Simulation summary

Crystal  Theory  Remark  Migration barrier of the Se interstitial or interstitialcy (along [001]) [eV]
Se migration along the Σ5 (310)[001] symmetric tilt grain boundary in fcc Ag  RPBE  the same calculation in r2SCAN missed its lab check; may depend on the cell's width  0.28